YScNi2Al4 in Amm2 / r²SCAN / mean atoms-in-molecules (AIM) charge on Y: 1.57 e / mean atoms-in-molecules (AIM) charge on Sc: 1.52 e / mean atoms-in-molecules (AIM) charge on Ni: -3.21 e / mean atoms-in-molecules (AIM) charge on Al: 0.83 e
PtTlH4 in C2/c / r²SCAN / mean atoms-in-molecules (AIM) charge on Pt: 0.10 e / mean atoms-in-molecules (AIM) charge on Tl: 0.62 e / mean atoms-in-molecules (AIM) charge on H: -0.18 e
SrCaZnSbAs in Cmc21, no. 36 / r2SCAN+rVV10 / mean atoms-in-molecules (AIM) charge on Sr: 1.43 e / mean atoms-in-molecules (AIM) charge on Ca: 1.38 e / mean atoms-in-molecules (AIM) charge on Zn: 0.24 e / mean atoms-in-molecules (AIM) charge on Sb: -1.44 e / mean atoms-in-molecules (AIM) charge on As: -1.61 e
RuRhGa2 in Fm-3m, no. 225 / r²SCAN / mean atoms-in-molecules (AIM) charge on Ru: -0.57 e / mean atoms-in-molecules (AIM) charge on Rh: -0.70 e / mean atoms-in-molecules (AIM) charge on Ga: 0.64 e